AsTe in C2 | r2SCAN+rVV10 | density of states effective mass of holes: 1.1 m_e | effective density of states for holes at room temperature: 2.7e+19 cm⁻³ | ΔE(VB1–VB2): 0.26 eV
MoO(OH) in P21/m | r2SCAN+U+rVV10 | density of states effective mass of holes: 1.6 m_e | effective density of states for holes at room temperature: 4.9e+19 cm⁻³ | VB1–VB2 splitting in the spin channel of the VBM: 0.41 eV
InIrF6 in C2/m | r2SCAN+rVV10 | density of states effective mass of holes: 11 m_e | effective density of states for holes at room temperature: 9e+20 cm⁻³ | ΔE(VB1–VB2): 0.04 eV
Fe2Cl3F in C2/m, no. 12 | r2SCAN+U+rVV10 | density of states effective mass of holes: 11 m_e | effective density of states for holes at room temperature: 8.7e+20 cm⁻³ | VB1–VB2 splitting in the spin channel of the VBM: 0.00 eV